silanol-terminated SiO2 (α-cristobalite, (101) face) with 4.9 single ≡Si–OH sites per nm², O atom (in C4H12NO3Si; bonded to O and Si; accepting an H bond from O) of the adsorbed product of the step O-SiH2(NEt2)* + O3 → O-SiH(NEt2)(OOOH)* (earlier: SiH2(NEt2)2 binds at O-H and loses NEt2 as HNEt2), areal coverage of 0.61 per square nanometer / PBEsol ΔSCF on r2SCAN+rVV10 geometries (remark: not checked against measurements; the product may have lower forms; less sure, as electrons probably drifted into a level that the hole pulls down) / core-level O 1s binding-energy shift (relative to O bonded to O in gaseous O3) -3.00 eV
ZrHfO4 (Pc), Mn on the Hf site, polar orthorhombic phase, Hf and Zr in alternate (001) planes, charge -1, spin 2, about C1 symmetry, nucleus: O with 2 Zr at 1.97 to 2.09 Å and 1 Mn at 2.12 Å, 2.12 Å from the atom with the most spin / DD-PBE0 on HSE06 geometries / isotropic ¹⁷O hyperfine coupling a -13.3 MHz / axial ¹⁷O hyperfine coupling b (A∥ = a + 2b) -2.64 MHz / quadrupole coupling eQVzz/h of ¹⁷O 1.32 MHz / net spin on the atom (in its Voronoi cell) 0.079 electrons
(110)-oriented silicon with hydrogen surface termination outside the reaction site, those unreacted Si-H bonds that were held in place (9 per cell) around the step SnH4(g) → SnH3* + H* (at two bonded surface atoms (bare Si and bare Si)), 1.3 nm² surface cell / finite-field PBEsol (remark: not checked against measurements; each bond is taken as a local mode) / summed infrared intensity of their stretches (before the step, field normal to the surface) 65 km/mol
reaction of TiI4(g) with 2 SiHCl3(g) and 4 H2(g) to give TiSi2(s), 6 HCl(g) and 4 HI(g) / CCSD(T) with measured sublimation enthalpies and rev-vdW-DF2's formation energy of the solid / reaction enthalpy at 298 K 6.55 eV
bare GeO2(110) in the rutile structure, ordered monolayer of the thiol C6H6S (R-SH → RS* + H*, R = phenyl, H* on a surface anion), 2.8 molecules per square nanometre, with 1 in the computational cell / optB88-vdW on rev-vdW-DF2 geometries (remark: not checked against measurements; sensitive to the slab's thickness) / reaction energy per molecule (from the uncoated surface and the gas, negative if favourable) -1.91 eV
slab model of the cubic HfO2 (100) surface (Fm-3m, free-standing, 6 cation layers), H2O coverage of 1 per 25 Å² on each side / r2SCAN+rVV10 (remark: not checked against measurements; the film left that phase as it relaxed, and what it became depends on the search) / excess energy per surface area (mean of both faces, relative to the crystal and free H2O at 0 K) 0.039 J/m² / energy relative to the bulk monoclinic (P21/c) phase and free H2O at 0 K 213.5 meV per cation
hydroxylated α-Al2O3(0001) termination with 15.3 μ-OH/nm², Hf atom (in a molecule with no bond to the surface; bonded to 4 N) of intact adsorbed Hf(NEt2)4, areal coverage of 0.73 per square nanometer / PBEsol ΔSCF on r2SCAN+rVV10 geometries (remark: not checked against measurements; less sure for a transition metal in a compound) / core-level Hf 4f7/2 binding-energy shift (relative to Hf bonded to 4 N in gaseous Hf(NEt2)4) -0.49 eV
H2 on I-precovered Mo(321) (6.3 I/nm²), supercell area of 1.11 nm² / RPBE//rev-vdW-DF2 (remark: the same calculation in rev-vdW-DF2 missed its lab check on clean surfaces; an adsorbed state may be short-lived; it may split as it lands; it binds differently on the clean surface) / change in adsorption energy from the clean surface (positive if weaker) 0.28 eV
Sb adatom on Ni(111) / RPBE / distance to the nearest Ni atom (at its lowest site) 2.49 Å / height above the clean surface's outermost atom (at its lowest site) 2.01 Å / Bader charge (at its lowest site) 0.24 e / magnitude of its Hirshfeld spin moment (at its lowest site) 0.01 μB / energy in the hcp hollow less that in the fcc hollow 0.011 eV
a-Na2Si2O5, one Ar atom, at one cell's bottleneck, in a ring of 2 Na, 4 Si and 6 O atoms, centred 2.14 Å from the nearest atom of the undisturbed glass, closest contact Ar to O 2.58 Å, at the transition state / r2SCAN+rVV10 (remark: a learned potential made the glass) / Bader charge of Ar -0.03 e / largest displacement of an atom of the glass 0.50 Å / strain energy of the glass 0.74 eV
Ge(110) with one F on each top Ge atom, etch step (*Ge)(*GeF)GeF2 + Br(g) → (*Ge)GeBrF2 + *GeF• (Br• breaking the Ge-Ge chain bond; once the site has reacted with 1 F2), 1.36 nm² supercell / r2SCAN+rVV10 (remark: without the halogen atom's spin-orbit coupling) / zero-point correction to the reaction energy (from the separated reactants to the product) 0.01 eV
gas-phase dissociative ionization e⁻ + TeCl(NEt2) → TeCl + NEt2⁺ (rearranged) + 2 e⁻ / CCSD(T)//ωB97X-D3(BJ) (remark: not checked against measurements) / thermochemical threshold energy at 0 K 7.14 eV